Computed values

crystal; symmetry; system; method; remark; calculated lowest direct band-gap energy E_dir [eV]
rhombohedral Al3In2Sb5; R3m, rhombohedral; -; HSEsol; -; 1.234
trigonal HgTe2Zn; P3m1, trigonal; in the unit cell of CdZnTe2; PBE0; -; 1.296
tetragonal AlN4Sc3; P4/mmm, tetragonal; -; HSE06; -; 1.084
Cu2ZnSnS4; I-42m; -; revPBE+D3(BJ); -; 0.171
rhombohedral O3RuTi; R3c, rhombohedral; P = 5 GPa; GLLB-SC; -; 1.204
hexagonal Li3P; -; -; mBJ+SOC; -; 2.845
rhombohedral AlAsAuBr; R3m, rhombohedral; in the unit cell of AuAlAsCl; HSE06; -; 1.882
monoclinic F2H4N2Sn; C2/m, monoclinic; +2.25% [001]/[010] shear strain; LDA; -; 3.176
cubic Br6Cs2PbSn; Fm-3m, cubic; -; HSE06@PBE; -; 1.497
orthorhombic MoO9W2; Cmmm, orthorhombic; uniaxial strain ∥ [010]: -1.5%; PBE; -; 1.010
tetragonal BaMoS4; I41/a, tetragonal; uniaxial strain ∥ [001]: -3%, transverse dimensions constant; TPSS; -; 1.247
monoclinic S2Se4Sn3; Cm, monoclinic; -; HSE06@PBE; -; 1.491
WMoSe3Te; -; sheet; r2SCAN; -; 1.395
rhombohedral MgO6Sn2Zn; R3, rhombohedral; +1.5% biaxial strain parallel to (0001); PBE; -; 2.023
monoclinic SSeZn2; Cm, monoclinic; -; HSE06@PBE; -; 2.787
Ag4BN2Cl; P4/mmm; -; HSE06@PBE; doubtful: the step to a band edge, which was taken from another method's bands, may not hold here; 1.172
monoclinic Ge3O8Si; C2, monoclinic; uniaxial strain ∥ [100]: +3%, transverse dimensions constant; PBEsol; -; 3.717
trigonal CdO2Zn; P3m1, trigonal; +2% biaxial strain parallel to (0001); rSCAN; -; 0.395
trigonal Ge5Si3; P3m1, trigonal; -; LDA; -; 0.321
rhombohedral Al2BaO6Zr; R32, rhombohedral; -; HSE06@PBE; -; 5.067
rhombohedral F4GaNa; R-3m, rhombohedral; -; PBEsol; -; 4.921
monoclinic Al6AsP4Sb; Cm, monoclinic; -; HSE06@PBE; -; 1.751
tetragonal Ba3O9Ti2Zr; P4/mmm, tetragonal; +3% [100]/[001] shear strain; PBEsol; -; 1.864
monoclinic BH4NaO4; P21/c, monoclinic; P = 2 GPa; r2SCAN+rVV10; -; 5.829